| Formula | Symmetry | Method | Result |
|---|---|---|---|
| Th2GeSi | Cm | r2SCAN meta-GGA | average volume per atom 25.3 A^3/atom |
| tetragonal Ni₂F₇ | I4/mmm, tetragonal | r2SCAN meta-GGA | magnetization M 0.11 μ_B/atom |
| rhombohedral Tl₂Ca(CO₃)₂ | R3̄m, rhombohedral | optB86b-vdW | density 5.79 g cm⁻³; formation energy ΔEcp relative to the most competing phases -5 meV per atom |
| trigonal SrInSiH | P3m1, trigonal | r2SCANh | average volume per atom 21.4 A^3/atom |